| compound | symmetry | system | theory | result |
|---|---|---|---|---|
| MnAuS2 | P63/mmc | (10-10) surface | r2SCAN | specific surface energy 0.34 J m-2 |
| Nd2Ge2O7 | No. 227 | - | r2SCAN+rVV10 | bulk elastic modulus 207 GPa |